*HCHO → *CH$_{2}$ + *O on CH$_{2}$CHCHCH$_{2}$*-precovered Ru(0001), 2.0 CH$_{2}$CHCHCH$_{2}$* nm⁻², 1.02 nm² cell by rev-vdW-DF2 => TS C···O distance (bond cleavage) 1.95 Å, magnitude of the TS imaginary frequency with the slab atoms held fixed 482 cm⁻¹, net Bader charge of the adsorbate at the transition state -0.92 e, ZPE difference between transition state and initial state -0.02 eV